## Ba2AgIrS4 in C2/m, periodic 1/1 multilayer
HSE12+SOC results
remark: doubtful
computed VBM–CBM gap: 0.6 eV

## Ti6CN2 in P-31m
HLE17 results
computed VBM–CBM gap: 0.0 eV

## Fe2CoAl2Ga2 in Fmmm, periodic 1/1 multilayer
PBEsol+DMFT results
computed VBM–CBM gap: 0.0 eV

## MoCo3Pt4 in I4/mmm
PBEsol+DMFT results
computed VBM–CBM gap: 0.0 eV

## silicon diselenide in I-42d
DFT (PBEsol) results
computed VBM–CBM gap: 2.2 eV
observed: SiSe2 (phase not stated): band gap 2.4 eV

## Be8CoIrAl2 in P-4m2, 2 + 2 superlattice
M08-SO results
computed VBM–CBM gap: 2.5 eV

## ordered Hf0.5Ti0.5Ag in P2_1/m, periodic 4/4 multilayer
r²SCAN-L results
computed VBM–CBM gap: 0.0 eV

## scandium(III) selenide, free-standing 2D crystal, bilayer, parallel stacking, Se above subsurface Se
N12-SX results
computed VBM–CBM gap: 2.2 eV

## MgCdTe2 in P-3m1, 3 + 3 superlattice
hybrid DFT (HSE06) results
remark: doubtful
computed VBM–CBM gap: 0.3 eV

## Cu2PdAuSn2 in I4mm, periodic 1/1 multilayer
hybrid DFT (HSE06) results
computed VBM–CBM gap: 0.0 eV

## 1T-tantalum diselenide
r²SCAN+D3(BJ) results
computed VBM–CBM gap: 0.0 eV
observed: TaSe2 (phase not stated): band gap 0 eV (a metal, no gap)

## Pd3Pt3Cu4 in P2/c, periodic 2/2 multilayer
hybrid DFT (HSE06) results
computed VBM–CBM gap: 0.0 eV